First-principles data

Within GGA-PBEsol, K4BeP2 (space group R-3m) is found to have a bulk modulus K of 19 GPa.
Within GGA-PBEsol, ZrTaCN (space group P4/mmm) is found to have a C13 of 105.6 GPa, a C33 of 745.7 GPa, a C44 of 164.0 GPa, a direction-averaged ω_p of 7.680 eV, a Drude ħω_p (ab-plane component) of 7.493 eV and a c-axis Drude plasma frequency of 8.041 eV.